r2SCAN predicts that Cl added to a Si dangling bond backed by two C and one N, near the interface between nitrided SiO₂ and the (112̄0) face of 4H-SiC (0.7 Å into the 4H-SiC from interface 2) (remark: one site in one model; shallow levels aren't counted; a lower structure may be missing) has an equilibrium defect charge for any Fermi-level position in the band gap of 4H-SiC of 0.00 e.